DFT results

According to r²SCAN, SrRuRhSi₂ in I-4m2 has a shear modulus of 71 GPa and a Young's modulus of 169 GPa.
According to r2SCAN+U, LaFe₄Al₃O₁₂ in P1 has a shear modulus of 115.3 GPa and a Young's modulus of 294 GPa.
According to r2SCAN+rVV10, Cu2MgBr4 in P-42m has a shear modulus of 10 GPa and a Young's modulus of 27 GPa.
According to r²SCAN, SrOsB in P4/nmm has a shear modulus of 24 GPa and a Young's modulus of 61 GPa.
According to r²SCAN, ScZrNiSi₂ in C2/m has a shear modulus of 86.5 GPa and a Young's modulus of 216 GPa.
At the r²SCAN level, TeO3 in R-3c shows a shear modulus of 116 GPa and a Young's modulus of 259 GPa.
At the r²SCAN level, WCoP in Pnma shows a shear modulus of 128 GPa and a Young's modulus of 335 GPa.
At the r2SCAN+rVV10 level, Tl₂Te in R-3m shows a shear modulus of 7 GPa and a Young's modulus of 18 GPa.
At the r²SCAN level, CaCu₅ in P6/mmm shows a shear modulus of 43 GPa and a Young's modulus of 113 GPa.
At the r2SCAN+rVV10 level, Zn₂NCl in Pna2₁ shows a shear modulus of 27 GPa and a Young's modulus of 69 GPa.
According to r²SCAN, FeCoAs in P-62m has a shear modulus of 74 GPa and a Young's modulus of 193 GPa.
According to r²SCAN, NaCaScF₆ in P-3 has a shear modulus of 48.4 GPa and a Young's modulus of 125 GPa.
According to r²SCAN, YRhSi in Pnma has a shear modulus of 66 GPa and a Young's modulus of 170 GPa.
According to GGA-PBE, Tm₂Pd₃PtSn₂ in R3m has a shear modulus of 21.9 GPa.
According to r²SCAN, LuYNi2Sn in Pmmn has a shear modulus of 35 GPa and a Young's modulus of 94 GPa.
According to r²SCAN, NaHg2 in P6/mmm has a shear modulus of 12 GPa and a Young's modulus of 31 GPa.
According to r²SCAN, Y₂CdO₂Cl₄ in P2₁/m has a shear modulus of 17 GPa and a Young's modulus of 42 GPa.
According to r²SCAN, HgCdAl₄O₈ in F-43m has a shear modulus of 66 GPa and a Young's modulus of 177 GPa.
According to r²SCAN, IrBi₂ in P2₁/c has a shear modulus of 32 GPa and a Young's modulus of 86 GPa.
According to r²SCAN, Ti₂Ta₄Ni₃ in I4/mcm has a shear modulus of 53 GPa and a Young's modulus of 146 GPa.
At the r²SCAN level, LaNiIn₄ in Cmcm shows a shear modulus of 36.2 GPa and a Young's modulus of 93 GPa.
According to r²SCAN, KTa(BO₃)₂ in R-3m has a shear modulus of 37 GPa and a Young's modulus of 95 GPa.
According to r2SCAN+rVV10, Li2EuBe2Ge2 in R-3m has a shear modulus of 54.6 GPa and a Young's modulus of 124 GPa.
At the r²SCAN level, LaNi₄B in P6/mmm shows a shear modulus of 71 GPa and a Young's modulus of 185 GPa.
At the r2SCAN+rVV10 level, LaPtAu in Imma shows a shear modulus of 40 GPa and a Young's modulus of 109 GPa.
According to GGA-PBE, MgSn in P4/mmm has a shear modulus of 9 GPa and a Young's modulus of 25 GPa.
According to r²SCAN, Cs₂Ga₂Sn₃O₁₀ in C2/m has a shear modulus of 52 GPa and a Young's modulus of 137 GPa.
At the r²SCAN level, pyrite PtP₂ shows a shear modulus of 133 GPa and a Young's modulus of 324 GPa.
According to GGA-PBE, NaVF6 in Fm-3m has a shear modulus of 8.7 GPa and a Young's modulus of 23 GPa.
According to r²SCAN, Cu₃Ru₄O₁₂ in Im-3 (no spin) has a shear modulus of 105 GPa and a Young's modulus of 276 GPa.
According to r2SCAN+rVV10, Cs₃Bi₂Br₉ in P-3m1 has a shear modulus of 8 GPa and a Young's modulus of 21 GPa.
At the r2SCAN+rVV10 level, TlBiHgTe₃ in Cmcm shows a shear modulus of 15 GPa and a Young's modulus of 38 GPa.